## the gas-phase reaction Ti(NMe2)3(OtBu) → Ti(NMe2)2(OtBu) + NMe2
ωB97M-V//PBE0-D3(BJ) results
remark: not checked against measurements; unsure, as CCSD(T) disagrees
enthalpy of bond dissociation at 298 K: 308.3 kJ mol⁻¹
ΔG (298 K, 1 bar): 249 kJ mol⁻¹
ΔG (500 K, 1 bar): 208 kJ mol⁻¹
ΔG (700 K, 1 bar): 167 kJ mol⁻¹

## the gas-phase reaction LaF → La + F
ωB97M-V//PBE0-D3(BJ) results
remark: not checked against measurements; spin-contaminated; spin-orbit coupling is treated only roughly; a ground state's spin is unsure
enthalpy of bond dissociation at 298 K: 658.5 kJ mol⁻¹
ΔG (298 K, 1 bar): 628 kJ mol⁻¹
ΔG (500 K, 1 bar): 607 kJ mol⁻¹
ΔG (700 K, 1 bar): 585 kJ mol⁻¹

## gas-phase reaction Zr(SiCl3)(NMe2)3 → Zr(NMe2)3 + SiCl3
CCSD(T)//PBE0-D3(BJ) results
remark: not checked against measurements
enthalpy of bond dissociation at 298 K: 328.6 kJ mol⁻¹

## gas-phase reaction BF3(thf) → BF3 + THF, thf: tetrahydrofuran
r²SCAN-D4//PBE0-D3(BJ) results
remark: this method missed its lab check
enthalpy of bond dissociation at 298 K: 72.6 kJ mol⁻¹

## gas-phase reaction Pd(triaz)2 → Pd(triaz) + triaz, triaz: 1,3-diisopropyltriazenido
ωB97M-V//PBE0-D3(BJ) results
remark: not checked against measurements
enthalpy of bond dissociation at 298 K: 312.7 kJ mol⁻¹
ΔG (298 K, 1 bar): 240 kJ mol⁻¹
ΔG (500 K, 1 bar): 190 kJ mol⁻¹
ΔG (700 K, 1 bar): 140 kJ mol⁻¹

## gas-phase reaction WF6 → WF5 + F
r²SCAN-D4//PBE0-D3(BJ) results
enthalpy of bond dissociation at 298 K: 525.3 kJ mol⁻¹

## gas-phase reaction InMe2(SiH3) → InMe(SiH3) + Me
PBE0-D3(BJ) results
remark: not checked against measurements
enthalpy of bond dissociation at 298 K: 252.4 kJ mol⁻¹
reaction entropy at 298 K and 1 bar: 137 J/(mol K)

## the gas-phase reaction GaMe(NH2)2 → GaMe(NH2) + NH2
ωB97M-V//PBE0-D3(BJ) results
remark: not checked against measurements; a structure keeps a stray imaginary mode
enthalpy of bond dissociation at 298 K: 379.6 kJ mol⁻¹
ΔG (298 K, 1 bar): 335 kJ mol⁻¹
ΔG (500 K, 1 bar): 304 kJ mol⁻¹
ΔG (700 K, 1 bar): 273 kJ mol⁻¹

## gas-phase reaction WCl5(NiPr2) → WCl5 + NiPr2
ωB97M-V//PBE0-D3(BJ) results
remark: not checked against measurements; unsure, as CCSD(T) disagrees; spin-orbit coupling is treated only roughly
enthalpy of bond dissociation at 298 K: 155.2 kJ mol⁻¹
ΔG (298 K, 1 bar): 90 kJ mol⁻¹
ΔG (500 K, 1 bar): 46 kJ mol⁻¹
ΔG (700 K, 1 bar): 4 kJ mol⁻¹

## gas-phase reaction Mn(MeCp)(CO)3 → Mn(CO)3 + MeCp
r²SCAN-D4//PBE0-D3(BJ) results
remark: not checked against measurements; a ground state's spin is unsure
enthalpy of bond dissociation at 298 K: 467.8 kJ mol⁻¹

## gas-phase reaction AsCl2(NEt2) → AsCl2 + NEt2
CCSD(T)//PBE0-D3(BJ) results
remark: not checked against measurements
enthalpy of bond dissociation at 298 K: 252.8 kJ mol⁻¹

## gas-phase reaction FeI → Fe + I
CCSD(T)//PBE0-D3(BJ) results
remark: a ground state's spin is unsure; a large T1 diagnostic
enthalpy of bond dissociation at 298 K: 172.8 kJ mol⁻¹

## gas-phase reaction WO2(NMe2)2 → WO2(NMe2) + NMe2
ωB97M(2)//PBE0-D3(BJ) results
remark: not checked against measurements
enthalpy of bond dissociation at 298 K: 375.6 kJ mol⁻¹

## gas-phase reaction SiF3(NiPr2) → SiF3 + NiPr2
ωB97M-V//PBE0-D3(BJ) results
remark: not checked against measurements
enthalpy of bond dissociation at 298 K: 445.3 kJ mol⁻¹
ΔG (298 K, 1 bar): 388 kJ mol⁻¹
ΔG (500 K, 1 bar): 348 kJ mol⁻¹
ΔG (700 K, 1 bar): 309 kJ mol⁻¹

## gas-phase reaction ZnHI → ZnH + I
ωB97M-V//PBE0-D3(BJ) results
enthalpy of bond dissociation at 298 K: 324.6 kJ mol⁻¹
ΔG (298 K, 1 bar): 289 kJ mol⁻¹
ΔG (500 K, 1 bar): 264 kJ mol⁻¹
ΔG (700 K, 1 bar): 240 kJ mol⁻¹

## gas-phase reaction SbMe2(OiPr) → SbMe2 + OiPr
CCSD(T)//PBE0-D3(BJ) results
remark: not checked against measurements
enthalpy of bond dissociation at 298 K: 304.5 kJ mol⁻¹

## gas-phase reaction PtMe2(tmeda) → PtMe(tmeda) + Me, tmeda: tetramethylethylenediamine
r²SCAN-D4//PBE0-D3(BJ) results
remark: not checked against measurements
enthalpy of bond dissociation at 298 K: 293.1 kJ mol⁻¹

## gas-phase reaction Co(CO)2(NO)(NCMe) → Co(CO)2(NO) + MeCN, NCMe: acetonitrile
PBE0-D3(BJ) results
remark: this method missed its lab check
enthalpy of bond dissociation at 298 K: 93.8 kJ mol⁻¹
reaction entropy at 298 K and 1 bar: 146 J/(mol K)

## gas-phase reaction ScCp2(NH2) → ScCp2 + NH2
r²SCAN-D4//PBE0-D3(BJ) results
remark: not checked against measurements
enthalpy of bond dissociation at 298 K: 380.9 kJ mol⁻¹

## gas-phase reaction AlCl2(OiPr) → AlCl2 + OiPr
ωB97M-V//PBE0-D3(BJ) results
remark: not checked against measurements
enthalpy of bond dissociation at 298 K: 480.1 kJ mol⁻¹
ΔG (298 K, 1 bar): 426 kJ mol⁻¹
ΔG (500 K, 1 bar): 386 kJ mol⁻¹
ΔG (700 K, 1 bar): 347 kJ mol⁻¹

## gas-phase reaction AlH3(C2H4) → AlH3 + C2H4
ωB97M-V//PBE0-D3(BJ) results
remark: this method missed its lab check
enthalpy of bond dissociation at 298 K: 45.2 kJ mol⁻¹
ΔG (298 K, 1 bar): 9 kJ mol⁻¹
ΔG (500 K, 1 bar): -15 kJ mol⁻¹
ΔG (700 K, 1 bar): -38 kJ mol⁻¹

## gas-phase reaction ZnCpMe → ZnCp + Me
CCSD(T)//PBE0-D3(BJ) results
remark: the same calculation in ωB97M-V missed its lab check
enthalpy of bond dissociation at 298 K: 309.4 kJ mol⁻¹

## gas-phase reaction WEtF5 → WF5 + Et
ωB97M(2)//PBE0-D3(BJ) results
enthalpy of bond dissociation at 298 K: 199.5 kJ mol⁻¹

## gas-phase reaction ZnMe(OtBu) → ZnMe + OtBu
CCSD(T)//PBE0-D3(BJ) results
remark: not checked against measurements
enthalpy of bond dissociation at 298 K: 396.5 kJ mol⁻¹